compound & symmetry & theory & other spins edge below the valence band top [eV] & other spins edge above the conduction band bottom [eV] \\
\hline
orthorhombic cesium ferrate (Cs$_{2}$FeO$_{4}$) & Pnma, #62 & r2SCAN+U & 0.56 & 0.22 \\